Compound, Symmetry, Theory, Result
InGaWO6, P-31c, r²SCAN, highest phonon frequency ω_max 822 cm^-1; phonon band centre 375 cm^-1; ΘD from the first moment of the phonon DOS 718 K; widest phononic band gap 49 cm^-1; ZPE 69.7 meV per atom; isochoric specific heat capacity (298 K) 0.361 J/g·K
sodium stannate, "C2/c, No. 15", r²SCAN, isochoric specific heat capacity (298 K) 0.567 J/g·K